1. amorphous InGaZnO4 (cooled at 3 K/ps), 16 O atoms (those within 4 Å of the defect) at an O vacancy holding one H (charge -1; as H on metal; the missing O was bonded to 1 In, 1 Ga and 1 Zn; nearest metals In at 1.7 Å, Ga at 1.8 Å, Zn at 2.1 Å, Zn at 2.8 Å and Ga at 3.1 Å): DFT-r2SCAN (remark: not checked against measurements; a learned potential made the glass; metals trap two of the electrons, and in HSE06 such forms are almost never as stable as charge +1; without the cell's charged background, about 0.2 eV higher per unit of positive charge) average initial-state O 1s core-level binding energy shift relative to the same atoms in the defect-free structure -0.14 eV
2. amorphous In-Ga-Zn oxide (In:Ga:Zn = 2:2:1), 13 non-hydroxyl O atoms (those within 4 Å of the defect) at interstitial H (charge +1; as a hydroxyl; nearest metals Zn at 2.3 Å, Zn at 2.5 Å, In at 2.7 Å, Ga at 2.9 Å and Ga at 3.0 Å): DFT-r2SCAN (remark: not checked against measurements; a learned potential made the glass; includes a lasting rearrangement of the glass; without the cell's charged background, about 0.2 eV higher per unit of positive charge) average initial-state O 1s core-level binding energy shift relative to the same atoms in the defect-free structure 0.19 eV